{"compound": "Ge3MoSiW", "space_group": "Cm, no. 8", "method": "HSE06", "atomic volume [Å^3/atom]": 14.5}
{"compound": "lanthanum vanadium oxide (LaVO4)", "space_group": "P2/c, no. 13", "system": "constrained to the LaTaO4 lattice", "method": "DD-r²SCANH", "calculated lowest direct band-gap energy E_dir [eV]": 4.082}
{"compound": "tantalum copper arsenide (Ta2CuAs4)", "space_group": "P-4m2, no. 115", "system": "constrained to the Zr2CuAs4 lattice", "method": "r²SCAN", "N(E) within ~0.2 eV of EF [states/eV per atom]": 0.377}
{"compound": "titanium tantalum niobium carbide (TiTa2NbC4)", "space_group": "Pmm2, no. 25", "method": "PBEsol", "minimum optical phonon frequency ω_min at the Γ point (imaginary modes negative) [1/cm]": 120.8, "electron-phonon coupling parameter": 0.611, "mean free path of electrons at 300 K [nm]": 5.329}